Simulation summary

crystal  system  functional  remark  mean cation q_Bader (cation layer 1 from the higher-E_vac face) [e]  mean cation q_Bader (cation layer 2 from the higher-E_vac face) [e]  mean cation q_Bader (cation layer 3 from the higher-E_vac face) [e]  mean cation q_Bader (cation layer 4 from the higher-E_vac face) [e]  mean cation q_Bader (cation layer 5 from the higher-E_vac face) [e]  mean cation q_Bader (cation layer 6 from the higher-E_vac face) [e]
free-standing Hf0.5Zr0.5O2 slab (parent phase: monoclinic P21/c, orientation: (011), cation layers: 8)  Hf/Zr in alternate layers, double-sided adsorption, 3 NH3 per side, cell area 38 Å²  r2SCAN+rVV10  not checked against measurements; sensitive to the arrangement of H  2.64  2.65  2.66  2.66  2.66  2.66